{"formula": "aqueous-phase H⁺ dissociation step from C3H3O4⁻ to C3H2O4²⁻", "case": "ligand, in any protonation state: malonate", "xc": "PBE0-D3(BJ)/SMD//B3LYP-D4 with 12 explicit outer waters", "remark": "the method's mean absolute error on like measurements is 1.6 log units; a structure keeps a stray imaginary mode", "acid ionization constant (pK_a) at 25 °C": 4.8}
{"formula": "ZnO (space group P6_3mc) doped with 8.8×10²⁰ cm⁻³ of Ga replacing 2.08% of the Zn atoms", "case": "periodic array of neutral dopants, at the undoped r2SCAN lattice, no spin-orbit coupling", "xc": "LAK on r2SCAN geometries", "remark": "not checked against measurements", "doping-induced valence band edge shift (aligned at the host cores) [eV]": -0.027, "remaining spectral weight at the top of the valence band [%]": 94, "Ga character at the top of the valence band [%]": 0.1, "ΔE_CBM (doped minus undoped, host cores aligned) [eV]": -0.063, "spectral weight retained by the conduction band edge [%]": 99, "CBM weight on Ga [%]": 1.9}
{"formula": "gas-phase reaction Ni(dmap)2 → Ni(dmap) + dmap", "case": "dmap: 1-dimethylamino-2-propoxo", "xc": "a collision-limit estimate on ωB97M-V//PBE0-D3(BJ)", "remark": "not checked against measurements; unsure, as CCSD(T) disagrees; a ground state's spin is unsure", "log10 of the upper limit to the high-pressure-limit rate constant (s⁻¹) at 200 °C": -25.7, "log10 of the upper limit to the high-pressure-limit rate constant (s⁻¹) at 300 °C": -17.3, "log10 of the upper limit to the high-pressure-limit rate constant (s⁻¹) at 400 °C": -11.4}
{"formula": "surface reaction SiH4* + F* → SiH3* + HF* on the Si-terminated (111) surface of C54 TiSi2", "xc": "harmonic transition-state theory on rev-vdW-DF2", "remark": "this method missed its lab check on barriers; a pose with a barely broken bond is lower; the barrier may be far too high, as the path may not begin at the reactant's lowest pose", "log10(kf/s⁻¹) at 200 °C, per site at unit coverages": -3.2, "log10(kf/s⁻¹) at 300 °C, per site at unit coverages": -0.9, "log10(kf/s⁻¹) at 400 °C, per site at unit coverages": 0.8}
{"formula": "the fifth intermediate in the aqueous cleavage of the Si-N bond of Si(NH2)3-NHSiH3 (a cluster model of silicon nitride) by acid hydrolysis with H3O⁺", "case": "3 further explicit waters, etchant at 1 mol/L, associative path; at this point: adduct", "xc": "B3LYP-D4/C-PCM", "interatomic distance r(Si-N) for the bond to the departing group [Å]": 1.936}
{"formula": "Ru(0001) with 1.0 Cl per nm² on its terrace", "case": "etch step *RuCl2 + *Cl → RuCl3(g) (the Ru is an adatom, and takes Cl from the terrace), 1.01 nm² cell", "xc": "rev-vdW-DF2//r2SCAN+rVV10", "remark": "not checked against measurements", "reaction energy to the adsorbed product in its most stable configuration found [eV]": 1.02}
{"formula": "fcc Ir", "sg": "Fm-3m", "case": "Ga on Ir's site", "xc": "DFT-PBEsol", "remark": "this method missed its lab check", "relaxation volume ΔV_rel [Å^3]": 0.0, "slope of the defect formation energy versus biaxial strain in the (111) plane (tensile positive) [meV/%]": -1, "slope of defect formation energy vs. axial tensile strain, uniaxial stress in the [100] direction [meV/%]": 0}
{"formula": "amorphous WO3 with 4.1 × 10¹⁴ OH/cm² (model of W native oxide)", "case": "HfCl4 adsorbed on a full inhibitor layer of acetic acid (bound by AcOH + OH* → C2H3O2* + H2O; 3.4 per nm²), less one molecule per cell,, 1.46 nm² cell", "xc": "transition-state theory on rev-vdW-DF2//r2SCAN+rVV10", "remark": "not checked against measurements; a structure isn't fully relaxed; one patch of a glass that a learned potential made; with estimated vibrations", "Arrhenius Ea for molecular desorption at 250 °C [eV]": 1.11, "log10 of the molecular desorption rate constant in s⁻¹ at 150 °C": 3.8, "log10 of the molecular desorption rate constant in s⁻¹ at 250 °C": 6.3, "log10 of the molecular desorption rate constant in s⁻¹ at 350 °C": 8.0}
{"formula": "AlAs", "sg": "F-43m", "case": "in tension along [100], other stresses relaxed", "xc": "DFT (r2SCAN)", "separation of the aluminum–arsenic neighbours most extended by the load at 27.5% applied tensile strain [Å]": 2.632, "separation of the aluminum–arsenic neighbours most extended by the load at 30% applied tensile strain [Å]": 2.654, "separation of the aluminum–arsenic neighbours most extended by the load at 32.5% applied tensile strain [Å]": 2.675, "separation of the aluminum–arsenic neighbours most extended by the load at 35% applied tensile strain [Å]": 2.691, "separation of the aluminum–arsenic neighbours most extended by the load at 37.5% applied tensile strain [Å]": 2.705}
{"formula": "amorphous InGaZnO4 quenched at 3 K/ps", "case": "O atom (bonded to 1 In, 1 Ga and 1 Zn at 1.89 to 2.07 Å), defect-free, quenched sample 5", "xc": "LAK on r2SCAN geometries", "remark": "such values missed their lab check; a learned potential made the glass", "¹⁷O quadrupolar coupling constant C_Q [MHz]": 4.33}
{"formula": "silicon (Si)", "sg": "Fd-3m", "case": "in tension along [221], other stresses relaxed", "xc": "DFT-PBEsol", "true tensile stress σ at ε = 1% [GPa]": 1.65, "true tensile stress σ at ε = 2.5% [GPa]": 4.04, "true tensile stress σ at ε = 5% [GPa]": 7.71, "true tensile stress σ at ε = 7.5% [GPa]": 11.0, "true tensile stress σ at ε = 10% [GPa]": 13.7, "true tensile stress σ at ε = 12.5% [GPa]": 15.9}
{"formula": "the bcc Mo(110) / Pmmn Cu3Al(100) junction", "case": "listed from the bottom up, matched at 10:3 surface cells, strained by up to 1.1%, each crystal's close-packed rows turned from the last one's by 5°", "xc": "DFT (r2SCAN)", "remark": "this method missed its lab check; an idealized interface", "Mo/Cu3Al work of adhesion, Mo lower and Cu3Al upper [J/m^2]": 3.68}
{"formula": "isolated neutral Ir–Tl diatomic system", "case": "lowest electronic state found, classical scattering by the repulsive part of the potential, by centre-of-mass energy", "xc": "scalar-relativistic CCSD(T)", "remark": "not checked against measurements; less sure, as one determinant describes the pair poorly", "σm at 100 eV [Å²]": 5.97, "σm at 300 eV [Å²]": 3.98}
{"formula": "hydroxylated monoclinic HfO2(-111) surface (2.3 terminal OH/nm², 2.3 bridging OH/nm²)", "case": "C atom (bonded to H, O and 2 C) of intact adsorbed AlMe2(OiPr), coverage 0.76 per nm²", "xc": "r2SCAN on r2SCAN+rVV10 geometries", "net Bader charge of the carbon atom in the ground state [e]": 0.50, "Bader charge of C with the core hole (hole charge included) [e]": -0.58, "screening electrons gained by the adsorbate with the core hole (Bader count, which overstates charge transfer)": 0.15}
{"formula": "I4/mmm Pt2Si(112) with a flat, clean surface", "case": "primitive surface cell", "xc": "PBEsol + SOC + Boltzmann transport", "remark": "the same calculation in r2SCAN missed its lab check on pure metals", "fraction of drift momentum lost in surface scattering, 1 - p (0 if specular)": 0.790, "dρ/d(1/t) per surface in the thick-film limit, averaged over transport directions [μΩ cm nm]": 24.61, "excess resistivity × film thickness per surface, thick-film limit, for current flow along [11-1] [μΩ cm nm]": 21.99, "excess resistivity × film thickness per surface, thick-film limit, for current flow along [1-10] [μΩ cm nm]": 27.21, "diffuse scattering fraction 1 - p before relaxation (0 for specular scattering)": 0.791, "slope of film resistivity versus inverse thickness per surface, thick-film limit, if surface scattering were fully diffuse [μΩ cm nm]": 31.13}
{"formula": "dried amorphous SiO2, with strained, exposed Si and 1.4 free OH per nm²", "case": "band of the O-H stretch of OH bonded to Si (one mode per cell) at the reacting site before the step O-H* + HfCl4 → O-HfCl3* + HCl, 1.5 nm² cell", "xc": "DFT-PBEsol", "remark": "such values missed their lab check in r2SCAN+rVV10; one small patch, and a learned potential made the glass", "harmonic wavenumber [cm⁻¹]": 3744}